- CoPd$_{2}$Te$_{2}$ (space group C2, no. 5): PBEsol shear modulus 24 GPa, E 67 GPa